hexagonal ordered Hg0.5Zn0.5S [P6_3mc]
functional: r2SCAN meta-GGA
volume: 23 Å^3/atom

monoclinic As2O5 [C2/c]
functional: MACE-MPA-0 (machine-learned potential)
E_f: -1.2 eV per atom
observed: As2O5 (P212121): formation enthalpy = -221.1 kcal/mol (298 K)

hexagonal TaTi5 [P-62m]
functional: HSE12s
calculated band gap Eg: 0.0 eV

tetragonal SnBa2GeO6 [P4/mmm]
functional: HSE06 hybrid DFT
calculated band gap Eg: 1.8 eV

Ni2Ge [P-62m]
functional: AM05
electronic density of states near the Fermi level (within about 0.2 eV): 0.346 states/eV per atom

rhombohedral GdOH [R-3m], with the lattice vectors of AcOH
functional: DFT (PBEsol)
total magnetic moment per atom: 2.3 μB/atom

cubic FeRuBa2O6 [Fm-3m], +0.75% axial strain in the [111] direction
functional: DFT (PBEsol)
volume: 13 Å^3/atom

rhombohedral BiInNa2I6 [R3], -0.5% biaxial strain parallel to (0001)
functional: DFT (PBEsol)
remark: doubtful
CBM effective mass: 0.52 m_e

cubic MoF6 [Im-3m], external pressure of 6 GPa
functional: r2SCAN+D3(BJ)
remark: doubtful
CBM effective mass: 4.61 m_e

La2InTe [Imma]
functional: MACE-MPA-0 (machine-learned potential)
B0: 40 GPa

COS [R3m]
functional: r2SCAN+D3(BJ)
CBM effective mass: 1.65 m_e

Cd3HfRh8 [P3m1]
functional: r2SCAN meta-GGA
ρ_calc: 11.54 g/cm^3
mean NN distance: 2.676 Å
a-axis lattice constant: 5.145 Å
unit-cell edge length c: 8.406 Å
average Cd-site bond length (16 nearest neighbors): 3.049 Å

monoclinic Al4NP2As [Pm]
functional: GFN1-xTB (tight binding)
lowest optical phonon frequency at Γ (imaginary shown as negative): 66.70 cm⁻¹

monoclinic ScSbSe3 [P2_1/m]
functional: LAK
remark: doubtful: it includes the strain energy of another functional's geometry
E_f: -1.0 eV per atom

In2B3NSb4 [R3m]
functional: MACE-MPA-0 (machine-learned potential)
volume: 20 Å^3/atom

monoclinic Hg3ZnBeTe5 [Pm], -1% biaxial strain parallel to (001)
functional: GW (G0W0@r2SCAN)
calculated smallest direct gap: 0.738 eV